Ge (Fd-3m) doped with 1.85 at.% substitutional P (8.1×10²⁰ cm⁻³), non-SOC calculation, ordered array of neutral impurities, host at its undoped r2SCAN lattice constants, conduction band edge defined at L by TASK on r2SCAN geometries (remark: not checked against measurements; the sampled k-points may miss some valleys) => EF − E_CBM of the pure host at equal electron concentration with a homogeneous compensating background charge 0.451 eV
electron-impact ion-pair formation of Rh⁺ and S⁻ from gas-phase RhS by PBE0-D3(BJ)//ωB97X-D3(BJ) (remark: not checked against measurements; an atom's spin-orbit lowering may be too small) => 0 K thermochemical threshold energy 9.01 eV
Si(CH3)(OC(CF3)(CHC(CF3)(O))) adsorbed on Ru(0001) by optB88-vdW//rev-vdW-DF2 (remark: the same calculation in rev-vdW-DF2 missed its lab check) => ΔEf (references: CH₄(g), SiH₄(g), H₂O(g), HF(g), H₂(g)) 5.90 eV
α-Al2O3 [R-3c], interstitial Co, net spin 1 μB at charge 0 and 0 μB at charge -1 by DD-r2SCAN (remark: one charge is never the lowest (negative U); a lower electronic state was found; one vibration describes it poorly; such values missed their lab check) => Huang-Rhys parameter for charge state 0, from the relaxed geometry of charge state -1 50, effective mode energy in charge state 0, one-dimensional 0/-1 configuration coordinate 37 meV, Huang-Rhys parameter for charge state -1, from the relaxed geometry of charge state 0 61, effective mode energy in charge state -1, one-dimensional 0/-1 configuration coordinate 38 meV, FWHM at 0 K of the luminescence from hole capture by a centre of charge -1 0.54 eV
cyclo[CCHCHCHCH] adsorbed on Rh(111) precovered with 9.9 O per nm², 1.01 nm² cell by RPBE//rev-vdW-DF2 (remark: the same calculation in rev-vdW-DF2 missed its lab check on clean surfaces; the layer rearranges into a higher form than its reference, and a lower one may exist; the search may have missed a lower arrangement of the layer) => formation energy w.r.t. CH₄(g) + H₂(g) 8.28 eV, change in adsorption energy relative to the clean surface (positive = weaker binding) 1.62 eV
amorphous InGaZnO4 of low density (5.24 g/cm³), Ga atom (neighbours O at 1.82, 1.85 and 1.89 Å; nearest metal Zn at 3.16 Å; 1.84 Å from the defect) with the most spin in its sphere at an O vacancy (charge +1; the missing O was bonded to 2 In, 1 Ga and 1 Zn; nearest metals Ga at 1.8 Å, Zn at 2.3 Å, In at 2.4 Å, In at 3.1 Å and Ga at 3.7 Å) by HSE06 on r2SCAN geometries (remark: a learned potential made the glass; this form is never the stable one in HSE06) => s contribution to the local spin moment in the PAW sphere 0.106 electrons, p-projected spin density integrated over the atomic PAW sphere 0.098 electrons, nd↑ − nd↓ in the atom's PAW sphere 0.008 electrons
atomic Cl adsorbed on Si-terminated Mo3Si(110) by detailed balance with unit sticking on optB88-vdW//rev-vdW-DF2 (remark: the same calculation in rev-vdW-DF2 missed its lab check on binding energies) => common logarithm of the desorption rate coefficient k_des in s⁻¹ at 200 °C -20.7, common logarithm of the desorption rate coefficient k_des in s⁻¹ at 300 °C -14.6, common logarithm of the desorption rate coefficient k_des in s⁻¹ at 400 °C -10.3
CaPdSn [Pnma], r2SCAN structure, axes b < a < c by LAK => average carrier speed at the Fermi level 6.42 ×10⁵ m/s
bixbyite In2O3 [Ia-3], Mg on In's site, C2-symmetric In site, charge -1, no free-carrier scattering, 1e20 defects/cm³ by r2SCAN + T-matrix and Boltzmann transport (remark: this method missed its lab check on dopants that give free carriers) => κ_lat at 300 K with the defects modeled as pure mass disorder 12.9 W m⁻¹ K⁻¹
the reaction 2 Co(iPr-dad)2(g) + 9 Al(N(CH3)2)3(g) → Co2Al9(s) + 14 CH3CHCH2(g) + 35 HCN(g) + 71/2 H2(g) + 9 CH4(g), iPr-dad: 1,4-diisopropyl-1,4-diazabutadiene by r2SCAN+rVV10//rev-vdW-DF2 (remark: this method missed its lab check, putting depositions too far uphill) => electronic energy of reaction 79.53 eV, reaction free energy at 200 °C with each gas at 1 bar 9.66 eV, reaction free energy at 300 °C with each gas at 1 bar -2.46 eV, reaction free energy at 400 °C with each gas at 1 bar -14.61 eV
product complex for the gas-phase ligand-exchange reaction TiF₄ + AlH₃ → TiHF₃ + AlH₂F, in the singlet electronic state by ωB97X-D3(BJ) => entropy minus the summed entropies of the isolated reactants, all at 1 bar and 298 K -129.4 J/(mol K), F–Al bond length (additional bond between the reactants) 1.83 Å, MBO of the extra F–Al bond between the two reactants 0.56, Hirshfeld fragment charge (first reactant) -0.08 e
FeSi-type RuSi [P213], Te on Si's site by DD-RSH-CAM (remark: a further charge may be stable; this method missed its lab check) => lowest charge state that is stable 0.00 e
Ga₂O₃ with an amorphous structure, Ga atom (neighbours O at 1.91, 1.91, 1.91 and 1.92 Å; nearest metal Ga at 2.90 Å; 1.66 Å from the defect) at an O vacancy (charge +1; the missing O was bonded to 3 Ga; nearest metals Ga at 1.7 Å, Ga at 2.0 Å, Ga at 2.3 Å, Ga at 3.3 Å and Ga at 3.3 Å) by r2SCAN (remark: a learned potential made the glass; this form is never the stable one in HSE06) => s contribution to the local spin moment in the PAW sphere 0.034 electrons, p-projected spin density integrated over the atomic PAW sphere 0.046 electrons, nd↑ − nd↓ in the atom's PAW sphere 0.017 electrons
β-silicon nitride, V_Si defect, spin magnetic moments of 2 and 1 μB in charge states 0 and -1, respectively by DD-r2SCAN (remark: from an extrapolated curve; such barriers missed their lab check, and real ones can be far lower) => classical activation energy for hole capture at charge -1, from the CC diagram 0.28 eV
CHF₃ adsorption complex on OH-covered amorphous SiO₂, with 4.1 OH groups/nm², molecular adsorbate, areal density 0.69 nm⁻² by r2SCAN+rVV10 (remark: one small patch, and a learned potential made the glass; the surface is metastable, as it has a lower form) => deformation energy of the surface 0.02 eV, deformation energy of the adsorbate 0.00 eV, E_int between the deformed adsorbate and surface -0.44 eV, E_ads,nl (nonlocal dispersion part of the adsorption energy) -0.23 eV, change in zero-point energy upon adsorption 0.01 eV, ω_max of the adsorbate (harmonic) 3112 cm-1
hydroxylated monoclinic HfO₂(-111) (2.3 terminal + 2.3 bridging OH nm⁻²) after adsorbing 4.6 HCl nm⁻², reaction HCl(g) → HCl(surface, split or whole), 1.31 nm² supercell by (RPA+rSE)@PBEsol//r2SCAN+rVV10 (remark: not checked against measurements; rSE may overbind here) => mean ΔE_rxn from zero up to this coverage -1.50 eV
gas-phase dissociative electron attachment e⁻ + AlMe(Me-amd) → AlMe + Me-amd⁻, Me-amd: N,N'-dimethylacetamidinato by r2SCAN-D4//ωB97X-D3(BJ) (remark: not checked against measurements) => 0 K thermochemical threshold energy 1.96 eV
o-Hf₀.₅Zr₀.₅O₂ layer with TiN(111) contacts on both sides and a surplus of 5.6 O atoms per nm², O atom (bonded to 2 Hf at 2.14 to 2.29 Å and 3 Ti at 2.17 to 2.47 Å; 1.5 Å outside the electrode's outer plane that the polarization points towards) in a stack by r2SCAN ΔSCF (remark: atoms' shifts narrowly missed their lab check; one small model of the interface; the oxide has a head-to-head domain wall; the shift's zero is unsure by a few tenths of an eV) => shift in oxygen 1s binding energy from the average for orthorhombic-phase Hf₀.₅Zr₀.₅O₂ lying 3 to 5.5 Å from the metal electrode 0.00 eV
amorphous In-Zn oxide (In:Zn = 2:1), O atom (bonded to 4 In; 3.72 Å from the defect) at interstitial H (charge -1; as H on metal; nearest metals In at 1.8 Å, In at 1.9 Å, Zn at 2.9 Å, In at 3.0 Å and Zn at 3.4 Å) by r2SCAN (remark: such values missed their lab check; a learned potential made the glass; usually not the lowest form at this charge) => NQCC C_Q for ¹⁷O -2.54 MHz, quadrupole asymmetry parameter η 0.46
gas-phase reaction SiF3(Me-amd) → SiF3 + Me-amd, Me-amd: N,N'-dimethylacetamidinato by a collision-limit estimate on PBE0-D3(BJ) (remark: not checked against measurements) => log10 of the upper limit to the high-pressure-limit rate constant (s⁻¹) at 200 °C -29.0, log10 of the upper limit to the high-pressure-limit rate constant (s⁻¹) at 300 °C -20.5, log10 of the upper limit to the high-pressure-limit rate constant (s⁻¹) at 400 °C -14.5
an extra Ca atom in amorphous InGaZnO4, charge +2, mean over cells by r2SCAN (remark: not checked against measurements; a learned potential made the glass; a lower path may be missing) => Em for migration 10 Å away from the lowest-energy site 2.99 eV
hydroxylated monoclinic ZrO2(-111), with 2.3 terminal OH, 2.3 bridging OH and 2.3 H2O per nm², etch step *Zr + *OH + HF(g) → *Zr-F + H2O(g) (HF turning OH into H2O), cell area 1.33 nm² by rev-vdW-DF2//r2SCAN+rVV10 (remark: not checked against measurements; a better way to the gas may need less; no saddle was found; the barrier from the intact adsorbed state is unknown) => effective activation energy Ea,eff (largest rise from any state to any subsequent state, desorption included) 1.05 eV
hydrogenated amorphous SiCN with 39 atomic percent hydrogen (simulated as Si₃₆N₂₂C₂₈H₅₄), reaction Si-N + H2O → Si-OH + H-N of one molecule with one Si-N bond, Si bonded to 2 N and 2 C is attacked and N bonded to 1 H and 2 Si leaves, its remaining bonds at 116° and 118° to the one 1.77 Å bond chosen for a low TS by PBE0-D3(BJ) on r2SCAN+rVV10 geometries (remark: not checked against measurements; the glass is a bond-switching model) => energy of the pre-reaction complex relative to the gas-phase molecule and the bare glass -0.41 eV
SiCl(CH₃)₃* dissociation to Si(CH₃)₃* + Cl* at the (111) surface of copper by harmonic transition-state theory on RPBE//rev-vdW-DF2 => log₁₀(k_−1/s⁻¹), reverse step, per site with θ = 1 for each reacting adsorbate, T = 300 °C 3.8, common logarithm of the reaction probability per molecule striking the surface from the gas at 300 °C -18.9